{"compound": "hcp aluminum", "space_group": "P63/mmc, No. 194", "system": "shear strain of +3.6% between the [1-100] and [0001] directions", "method": "DFT (PBEsol)", "remark": "without LO-TO splitting", "maximum zone-center phonon frequency (no LO-TO splitting) [1/cm]": 322}
{"compound": "BaTiAs2", "space_group": "P63/mmc", "method": "HSE06 hybrid DFT", "lowest optical phonon frequency at Γ (imaginary shown as negative) [1/cm]": 66.63}
{"compound": "trigonal ordered Mg0.5Zn0.5O", "space_group": "P3m1, No. 156", "system": "+3% axial strain in the [0001] direction", "measured": "Mg0.5Zn0.5O (alloy): band gap 4.5 eV (film)", "method": "DFT (PBEsol)", "computed energy band gap [eV]": 1.66}
{"compound": "monoclinic Sc3Na2RbS6", "space_group": "Cm, No. 8", "method": "PET-OMAD-S (machine-learned potential)", "lowest optical phonon frequency at Γ (imaginary shown as negative) [1/cm]": 90.02}
{"compound": "AgGaTe2O8", "space_group": "C2/m", "system": "on the lattice of AgInTe2O8", "method": "HSE06 hybrid DFT", "remark": "without LO-TO splitting", "maximum zone-center phonon frequency (no LO-TO splitting) [1/cm]": 866}
{"compound": "CN", "space_group": "Pnnm", "system": "+2.4% biaxial strain in the (010) plane, other dimensions held", "method": "RS-DDH", "remark": "doubtful: the cell may not be fully relaxed", "computed energy band gap [eV]": 5.29}
{"compound": "hexagonal nickel germanide", "space_group": "P63/mmc, No. 194", "method": "HSE06 hybrid DFT", "computed energy band gap [eV]": 0.00}
{"compound": "monoclinic CoFeBa4O6", "space_group": "C2/m, No. 12", "method": "r²SCAN+rVV10", "computed energy band gap [eV]": 0.48}
{"compound": "orthorhombic Nb5Cu", "space_group": "Cmmm, No. 65", "method": "PET-OMat-S (machine-learned potential)", "lowest optical phonon frequency at Γ (imaginary shown as negative) [1/cm]": 100.8}
{"compound": "tetragonal CuPdTiHf", "space_group": "P4mm, No. 99", "method": "r2SCAN meta-GGA", "ΔEf [eV per atom]": -0.39}
{"compound": "hexagonal Ca2Zn2SiGa", "space_group": "P-6m2, No. 187", "method": "SG4", "ΔEf [eV per atom]": -0.40}
{"compound": "tetragonal ordered In0.375Ga0.625Sb", "space_group": "I-4m2, No. 119", "method": "DFT (PBEsol)", "arithmetic mean of the Voigt and Reuss shear moduli [GPa]": 24.08, "Hill-averaged Young's modulus [GPa]": 61.76, "highest Gamma-point phonon wavenumber of the calculated cell [1/cm]": 204.3, "E_mix (ref. InSb and GaSb, both F-43m) [meV per atom]": 16.17, "Poisson's ratio (Voigt–Reuss–Hill average)": 0.282, "Vickers hardness (empirical model) [GPa]": 3.636}
{"compound": "WMoPt2", "space_group": "P4/mmm", "method": "SOGGA", "ΔEf [eV per atom]": -0.25}
{"compound": "trigonal Au3RbSe2", "space_group": "P-3m1, No. 164", "method": "DFT (PBEsol)", "ΔEf [eV per atom]": -0.37}
{"compound": "tetragonal LiSbTe2", "space_group": "P4mm, No. 99", "method": "BEEF-vdW", "remark": "doubtful: the gap is so narrow that the bands may be inverted", "orientationally averaged effective hole mass (harmonic average) [m₀]": 0.265}
{"compound": "LiZn2GaPb", "space_group": "I-4m2", "system": "on the lattice of LiZn2GaAl", "method": "r2SCAN meta-GGA", "mean NN distance [Å]": 2.555, "average Pb-site bond length (8 nearest neighbors) [Å]": 2.677}